Simulation summary

With LAK + Boltzmann transport with a constant mean free path, we obtain for rhombohedral Mo₃S₄ [R3̄] (structure optimized with r2SCAN) (remark: not checked against measurements) a transverse orbital magnetoresistance Δρ/ρ (averaged over three axes, with field times mean free path at 100 T nm) of 2.1 %, a transverse orbital magnetoresistance Δρ/ρ (averaged over three axes, with field times mean free path at 1000 T nm) of 57 %, a longitudinal orbital magnetoresistance Δρ/ρ (averaged over three axes, with field times mean free path at 100 T nm) of 1.0 % and a longitudinal orbital magnetoresistance Δρ/ρ (averaged over three axes, with field times mean free path at 1000 T nm) of 25 %.
With PBEsol + Boltzmann transport with a constant mean free path, we obtain for orthorhombic Pd₅Ba₂Ge₄ [Cmce] (r2SCAN-relaxed structure, c < a < b) (remark: not checked against measurements) a transverse orbital magnetoresistance Δρ/ρ (averaged over three axes, with field times mean free path at 100 T nm) of 3.6 %, a transverse orbital magnetoresistance Δρ/ρ (averaged over three axes, with field times mean free path at 1000 T nm) of 68 %, a longitudinal orbital magnetoresistance Δρ/ρ (averaged over three axes, with field times mean free path at 100 T nm) of 1.4 % and a longitudinal orbital magnetoresistance Δρ/ρ (averaged over three axes, with field times mean free path at 1000 T nm) of 18 %.